First-principles data

crystal, symmetry, theory, magnetization M [μ_B/atom]
trigonal HgI2, No. 164, r2SCAN+rVV10, 0.0
Li6Mg3N4, P3m1, r2SCAN, 0.0
tetragonal MoTcRh2, No. 119, r2SCAN, 0.0
tetragonal GaAlCl4, No. 88, r2SCAN+rVV10, 0.0
orthorhombic GdRuAl, No. 63, r2SCAN, 2.2
tetragonal CsAuH3, No. 136, r2SCAN+rVV10, 0.0
monoclinic LiLaGeSe4, No. 11, PBEsol, 0.0
orthorhombic LuAlC, No. 63, r2SCAN, 0.0
Zr2CSe MAX phase, P63/mmc, r2SCAN, 0.0
orthorhombic PbGaO(PO4), No. 19, r2SCAN, 0.0
tetragonal ScCoAl5, No. 123, PBE, 0.0
CaAl3Ge, I4mm, r2SCAN, 0.0